[RPBE//rev-vdW-DF2] CH3NCH2 adsorbed at the (011) face of PtSi with Si termination (axis convention b < a < c) (remark: the same calculation in rev-vdW-DF2 missed its lab check on binding energies): harmonic Gibbs free energy of adsorption at 10 Pa and 200 °C = 0.02 eV, harmonic Gibbs free energy of adsorption at 10 Pa and 300 °C = 0.29 eV, harmonic Gibbs free energy of adsorption at 10 Pa and 400 °C = 0.55 eV
[rev-vdW-DF2] cyclo-CH2CH2CH2CH2CH2 adsorbed on Ru(10-11) (remark: this method missed its lab check on binding energies): harmonic Gibbs free energy of adsorption at 10 Pa and 200 °C = 0.46 eV, harmonic Gibbs free energy of adsorption at 10 Pa and 300 °C = 0.70 eV, harmonic Gibbs free energy of adsorption at 10 Pa and 400 °C = 0.93 eV
[rev-vdW-DF2] surface-bound SiH2I2 on silicon-terminated CoSi2(111) (remark: this method missed its lab check on binding energies): harmonic Gibbs free energy of adsorption at 10 Pa and 200 °C = 0.76 eV, harmonic Gibbs free energy of adsorption at 10 Pa and 300 °C = 1.01 eV, harmonic Gibbs free energy of adsorption at 10 Pa and 400 °C = 1.26 eV
[RPBE//rev-vdW-DF2] AlCpI2 adsorbed on Al/Ir-terminated IrAl(110) (remark: the same calculation in rev-vdW-DF2 missed its lab check on binding energies; some starts fell apart, so it may be short-lived): harmonic Gibbs free energy of adsorption at 10 Pa and 200 °C = -0.12 eV, harmonic Gibbs free energy of adsorption at 10 Pa and 300 °C = 0.21 eV, harmonic Gibbs free energy of adsorption at 10 Pa and 400 °C = 0.53 eV
[rev-vdW-DF2] CH4(ads) on RhAl(110) with Al/Rh termination (remark: this method missed its lab check on binding energies): harmonic Gibbs free energy of adsorption at 10 Pa and 200 °C = 0.66 eV, harmonic Gibbs free energy of adsorption at 10 Pa and 300 °C = 0.81 eV, harmonic Gibbs free energy of adsorption at 10 Pa and 400 °C = 0.96 eV
[r2SCAN+rVV10//rev-vdW-DF2] AlH3(N(CH3)3) adsorbate on Ir(111) (remark: the same calculation in rev-vdW-DF2 missed its lab check on binding energies): harmonic Gibbs free energy of adsorption at 10 Pa and 200 °C = -3.94 eV, harmonic Gibbs free energy of adsorption at 10 Pa and 300 °C = -3.67 eV, harmonic Gibbs free energy of adsorption at 10 Pa and 400 °C = -3.41 eV
[rev-vdW-DF2] MoBr4 adsorbed on Si-terminated t-MoSi2(112) (remark: this method missed its lab check on binding energies): harmonic Gibbs free energy of adsorption at 10 Pa and 200 °C = -1.56 eV, harmonic Gibbs free energy of adsorption at 10 Pa and 300 °C = -1.28 eV, harmonic Gibbs free energy of adsorption at 10 Pa and 400 °C = -1.00 eV
[optB88-vdW//rev-vdW-DF2] cyclo[C(CH2CH3)CH2CH2CH2CH] adsorbed on Mo(110) (remark: the same calculation in rev-vdW-DF2 missed its lab check on binding energies): harmonic Gibbs free energy of adsorption at 10 Pa and 200 °C = -0.29 eV, harmonic Gibbs free energy of adsorption at 10 Pa and 300 °C = 0.00 eV, harmonic Gibbs free energy of adsorption at 10 Pa and 400 °C = 0.29 eV
[optB88-vdW//rev-vdW-DF2] SiCl2 adsorbed on the Cu(111) surface (remark: the same calculation in rev-vdW-DF2 missed its lab check on binding energies): harmonic Gibbs free energy of adsorption at 10 Pa and 200 °C = -0.61 eV, harmonic Gibbs free energy of adsorption at 10 Pa and 300 °C = -0.36 eV, harmonic Gibbs free energy of adsorption at 10 Pa and 400 °C = -0.12 eV
[rev-vdW-DF2] atomic Br adsorbed on Si-terminated NbSi2(10-12) (remark: this method missed its lab check on binding energies): harmonic Gibbs free energy of adsorption at 10 Pa and 200 °C = -2.26 eV, harmonic Gibbs free energy of adsorption at 10 Pa and 300 °C = -2.05 eV, harmonic Gibbs free energy of adsorption at 10 Pa and 400 °C = -1.85 eV
[optB88-vdW//rev-vdW-DF2] surface-bound Al(C2H5)2Br on aluminum-terminated Al3Ta(110) (remark: the same calculation in rev-vdW-DF2 missed its lab check on binding energies; some starts fell apart, so it may be short-lived): harmonic Gibbs free energy of adsorption at 10 Pa and 200 °C = -0.33 eV, harmonic Gibbs free energy of adsorption at 10 Pa and 300 °C = -0.05 eV, harmonic Gibbs free energy of adsorption at 10 Pa and 400 °C = 0.23 eV
[r2SCAN+rVV10//rev-vdW-DF2] AlH2Cp adsorbed on Al-terminated γ-TiAl(110) (remark: the same calculation in rev-vdW-DF2 missed its lab check on binding energies; a bond is so stretched that an adsorbate may be little more than its pieces; some starts fell apart, so it may be short-lived; the slab's lower magnetic state isn't used): harmonic Gibbs free energy of adsorption at 10 Pa and 200 °C = -1.10 eV, harmonic Gibbs free energy of adsorption at 10 Pa and 300 °C = -0.83 eV, harmonic Gibbs free energy of adsorption at 10 Pa and 400 °C = -0.56 eV
[rev-vdW-DF2] surface-bound NiI2 on silicon-terminated NiSi2(111) (remark: this method missed its lab check on binding energies): harmonic Gibbs free energy of adsorption at 10 Pa and 200 °C = -2.23 eV, harmonic Gibbs free energy of adsorption at 10 Pa and 300 °C = -1.96 eV, harmonic Gibbs free energy of adsorption at 10 Pa and 400 °C = -1.69 eV
[rev-vdW-DF2] PH3 adsorbed on Al-terminated RuAl(100) (remark: this method missed its lab check on binding energies): harmonic Gibbs free energy of adsorption at 10 Pa and 200 °C = 0.47 eV, harmonic Gibbs free energy of adsorption at 10 Pa and 300 °C = 0.73 eV, harmonic Gibbs free energy of adsorption at 10 Pa and 400 °C = 0.98 eV
[rev-vdW-DF2] NH3 adsorbed on Al/Ni-terminated NiAl(110) (remark: this method missed its lab check on binding energies): harmonic Gibbs free energy of adsorption at 10 Pa and 200 °C = 0.23 eV, harmonic Gibbs free energy of adsorption at 10 Pa and 300 °C = 0.44 eV, harmonic Gibbs free energy of adsorption at 10 Pa and 400 °C = 0.65 eV
[optB88-vdW//rev-vdW-DF2] adsorbed SiCl3I on the Ni-terminated (100) surface of δ-Ni2Si (axis convention b < a < c) (remark: the same calculation in rev-vdW-DF2 missed its lab check on binding energies): harmonic Gibbs free energy of adsorption at 10 Pa and 200 °C = -0.03 eV, harmonic Gibbs free energy of adsorption at 10 Pa and 300 °C = 0.23 eV, harmonic Gibbs free energy of adsorption at 10 Pa and 400 °C = 0.49 eV